DFT results

formula; symmetry; functional; surface energy [J/m2]
Cs₂HgTe(100) surface; Fm-3m; r2SCAN+rVV10; 0.4